Simulation summary

Calculations on WSO6 (P4/mmm) with MACE-MPA-0 (machine-learned potential) yield an arithmetic mean of the Voigt and Reuss shear moduli of 127.2 GPa, a Hill Young's modulus E<sub>H</sub> of 313.4 GPa, an elastic constant C<sub>11</sub> of 524.3 GPa, an elastic constant C<sub>12</sub> of 17.24 GPa, an elastic constant C<sub>13</sub> of 27.03 GPa and an elastic constant C<sub>33</sub> of 563.1 GPa. Calculations on an atomically thin sheet of ordered In<sub>0.5</sub>Ga<sub>0.5</sub>S with MS2 yield a calculated energy band gap of 2.40 eV.